Calculated properties

Task: estimate the r2SCAN result for Ni4IrPd (P4/mmm, #123).
Answer: magnetic moment at the Ir site 0.56 μ_B and magnetic moment at the Pd site 0.26 μ_B

Task: estimate the r2SCAN+rVV10 result for Fr2SiAs2 (Ibam, #72).
Answer: calculated direct gap Eg^dir 1.50 eV, calculated Eg (with SOC) 1.22 eV and calculated lowest direct bandgap including spin-orbit interaction 1.51 eV

Task: estimate the r2SCAN result for Ta6Mo5Au (Immm, #71).
Answer: heat of formation -0.18 eV per atom

Task: estimate the r2SCAN result for BaMg2Ag2In2 (R-3m, #166).
Answer: 5p-projected electron count per Ba site in the occupied bands 6.0, Ba 5p-band center vs. EF (occupied states) -13.95 eV, 4d-projected electron count per Ag site in the occupied bands 9.8, Ag 4d-band center vs. EF (occupied states) -5.09 eV, 5s-projected electron count per In site in the occupied bands 1.6 and In 5s-band center vs. EF (occupied states) -5.27 eV

Task: estimate the r2SCAN+U result for K2MnSnF6 (R-3, #148).
Answer: spacing between the uppermost valence band and the next one of like spin 0.30 eV

Q: What does r2SCAN give for Y2Pd9Sn (P4/mmm, #123)?
A: The reflectivity for light of wavelength 450 nm is 55 %, the reflectivity for light of wavelength 550 nm is 53 %, the reflectivity for light of wavelength 633 nm is 53 % and the reflectivity for light of wavelength 650 nm is 53 %.

Q: What does r2SCAN+rVV10 give for RbAu2SbSe4 (I222, #23)?
A: The 5p-projected electron count per Sb site in the occupied bands is 2.6, the 4p-projected electron count per Se site in the occupied bands is 4.6 and the centroid of the occupied Se 4p PDOS (E_VBM = 0) is -2.77 eV.

Task: estimate the r2SCAN+rVV10 result for C12H20N2O2S (P21, #4).
Answer: average C Bader charge 0.33 e, average H Bader charge 0.04 e, average O Bader charge -1.22 e, average N Bader charge -1.39 e and average S Bader charge 0.38 e

Task: estimate the r2SCAN result for V6FeSn (Pm-3, #200).
Answer: V-site Vzz -3.60 ×10²¹ V/m², quadrupole asymmetry parameter for vanadium 0.65, V NQCC (absolute value) 4.53 MHz, frequency of the uppermost V NQR line 0.928 MHz, Fe-site Vzz -0.96 ×10²¹ V/m² and quadrupole asymmetry parameter for iron 0.88

Task: estimate the r2SCAN result for Sr2In3Al (P3m1, #156).
Answer: CIELAB lightness L* 86, CIELAB red-green coordinate a* 0.00, b* value 5 and C* (CIELAB color) 5

Task: estimate the r2SCAN+U result for Co4TeO8 (P-1, #2).
Answer: depth of the other spin channel's band edge below the valence band maximum 0.02 eV and E_CBM(opposite spin) − E_CBM 0.26 eV

Q: What does r2SCAN give for Sc4Pd7Ga6 (Im-3m, #229)?
A: The Pd–Ga nearest-neighbor distance is 2.57 Å and the Sc–Pd nearest-neighbor distance is 2.92 Å.

Task: estimate the r2SCAN + SOC result for cubic rubidium hexafluorogermanate (Fm-3m, #225).
Answer: SO split-off energy 0.033 eV, valence-band spin splitting Δv 0.00 meV, VB spin-splitting coefficient α 0.00 eV Å, spin splitting ΔCB 0.00 meV and spin-splitting strength α in the conduction band 0.00 eV Å

Task: estimate the r2SCAN result for Sc2TiGa9 (P4/mmm, #123).
Answer: absorption cross section per unit volume of a small sphere in water from 400 to 700 nm 10 μm²/μm³ and absorption cross section per unit volume of a small sphere in water from 700 to 1350 nm 4.6 μm²/μm³

Q: What does r2SCAN+rVV10 give for NiIn2Te4 (P1, #1)?
A: The logarithmic volume derivative of the magnetic moment is 0.63 and the K is 31.0 GPa.

Q: What does r2SCAN+rVV10 give for TlAgI3 (P21/m, #11)?
A: The I 5p-band center vs. EF (occupied states) is -1.98 eV.

Task: estimate the r2SCAN+rVV10 result for CsGe2SbCl8 (P-1).
Answer: Ge NQCC (absolute value) 73.5 MHz, frequency of the uppermost Ge NQR line 12.2 MHz, Sb-site Vzz 11.1 ×10²¹ V/m², quadrupole asymmetry parameter for antimony 0.54, Sb NQCC (absolute value) 146 MHz and frequency of the uppermost Sb NQR line 41.7 MHz

Q: What does r2SCAN give for VCoIr (P63/mmc, #194)?
A: The average spin moment per V atom including induced moments is 0.56 μ_B and the average spin moment per Co atom including induced moments is 1.13 μ_B.

Task: estimate the r2SCAN+rVV10 result for YSbS3 (P21/m, #11).
Answer: average Y Bader charge 2.03 e, average Sb Bader charge 1.26 e and average S Bader charge -1.10 e

Task: estimate the r2SCAN result for Zr3TaMn8 (Cm).
Answer: absolute local spin moment on Ta including SOC 0.52 μ_B and total spin magnetic moment with spin-orbit coupling 4.92 μB per formula unit

Q: What does HSE06 give for Bi4CoS7 (C2/m, #12)?
A: The calculated electronic band gap is 1.69 eV.

Task: estimate the r2SCAN+U+rVV10 result for CsCaMnBr5 (C2/c).
Answer: ΘCW -1.2 K

Task: estimate the r2SCAN+rVV10 result for Ag2S3 (Fdd2, #43).
Answer: electron effective mass for density of states calculations 1.1 m_0, effective density of states for electrons at room temperature 3.1e+19 cm^-3, spacing of the two lowest CBs 0.00 eV, valence-band hole effective mass 0.56 m_0, mdh* 0.61 m_0 and VB effective density of states at room temperature 1.2e+19 cm^-3

Q: What does r2SCAN shifted to the HSE06 gap give for Li5BiSi2O8 (C2, #5)?
A: The refractive index n (λ → ∞) is 1.80, the electronic dielectric constant is 3.24, the optical constant n at 589 nm is 1.85, the zero-frequency electronic birefringence Δn(0) is 0.043, the optical anisotropy Δn (589 nm) is 0.050 and the reciprocal dispersive power is 22.